At the DFT-LDA level, wurtzite AlSb ((0001) in-plane biaxial strain of -2.25%) shows a strain energy per atom of 11.86 meV/atom and a mean biaxial stress (tension positive) of -3.029 GPa.

According to Tersoff (force field), GaN ([112̄0], [11̄00] shear strain component = +6.75%) has a strain energy per atom of 15.05 meV/atom and a stress in shear of 6.231 GPa.

At the rev-vdW-DF2 level, 3R-WS₂ (space group R3m) (uniaxially strained by -1.2% along [11̄00]) shows a strain energy per atom of 2.022 meV/atom and a uniaxial stress (tension positive) of -2.808 GPa.

At the PET-MAD-S 1.6 (machine-learned potential) level, wurtzite GaP (space group P63mc) (-0.75% biaxial strain in the (11-20) plane) shows a strain energy per atom of 1.225 meV/atom and a mean biaxial stress (tension positive) of -1.320 GPa.

At the MACE-MPA-0 (machine-learned potential) level, Ti₃In (space group I4/mmm) (uniaxially strained by -1% along [001]) shows a strain energy per atom of 0.491 meV/atom and a uniaxial stress (tension positive) of -0.847 GPa.

According to PET-OMat-S+D3(BJ) (machine-learned potential), ordered AlP₀.₅As₀.₂₅Sb₀.₂₅ (space group Amm2) ((001) in-plane biaxial strain of +0.75%) has a strain energy per atom of 0.827 meV/atom and a mean biaxial stress (tension positive) of 0.775 GPa.

At the r2SCAN meta-GGA level, Sn2Pt2S7Te (space group Cm) (+3.6% shear strain between [001] and [010]) shows a strain energy per atom of 2.148 meV/atom and a stress in shear of 0.820 GPa.

At the DFT (PBEsol) level, Na₂LiInBr₂Cl₄ (space group P1) (+1.6% uniaxial deformation along [100], cell otherwise fixed) shows a strain energy per atom of 0.701 meV/atom and a uniaxial stress (tension positive) of 0.524 GPa.

According to WC, BaScGeF (space group P4/nmm) ((110) in-plane biaxial strain of -1%) has a strain energy per atom of 1.455 meV/atom and a mean biaxial stress (tension positive) of -0.851 GPa.

According to PET-OMAD-S (machine-learned potential), Sn₃Si₅GeC₃ (space group Cm) ((001) in-plane biaxial strain of -1.5%) has a strain energy per atom of 5.795 meV/atom and a mean biaxial stress (tension positive) of -3.456 GPa.

According to optPBE-vdW, cubic antiperovskite Ca₃SnO ((110) in-plane biaxial strain of +0.75%) has a strain energy per atom of 0.885 meV/atom and a mean biaxial stress (tension positive) of 0.958 GPa.

According to DFT-LDA, Bi₂OS₂ (space group Ibam) ([100], [001] shear strain component = +3%) has a strain energy per atom of 1.052 meV/atom and a stress in shear of 0.557 GPa.